At the BEEF-vdW level, an I-on-Te substitution in HfPtSe2Te2 (space group P-3m1) (1 in 8) shows a mean density of states in a window of roughly ±0.4 eV centred on E_F of 0.353 states/eV per atom.
At the r2SCAN+SOC level, a neutral vacancy on the Te sublattice (site 3 of 5) in Te5Ti3 (space group P-1) (32-atom cell) shows a mean density of states in a window of roughly ±0.4 eV centred on E_F of 0.779 states/eV per atom.
At the HSE12s level, CaO4Y (space group Cm) shows a mean density of states in a window of roughly ±0.4 eV centred on E_F of 0.359 states/eV per atom.
At the WC level, τ4-Al3FeSi2 (space group Pbcn) shows a mean density of states in a window of roughly ±0.4 eV centred on E_F of 0.258 states/eV per atom.
At the HSE06 level, Nb5Te4 (space group I4/m) shows a mean density of states in a window of roughly ±0.4 eV centred on E_F of 0.476 states/eV per atom.
According to HISS, a Ta-on-Nb substitution (site 3 of 4) in Al3C4Nb8Ru (space group Imm2) (6.25% Ta) has a mean density of states in a window of roughly ±0.4 eV centred on E_F of 0.273 states/eV per atom.
At the HSE06 level, Hf substituting for Nb (site 3 of 3) in Nb5V (space group C2/m) (1 in 20) shows a mean density of states in a window of roughly ±0.4 eV centred on E_F of 1.128 states/eV per atom.
According to r2SCAN+D3(BJ), a H-on-O substitution in Bi3OSe3 (space group P6_3/m) (1 in 4) (remark: doubtful) has a mean density of states in a window of roughly ±0.4 eV centred on E_F of 0.371 states/eV per atom.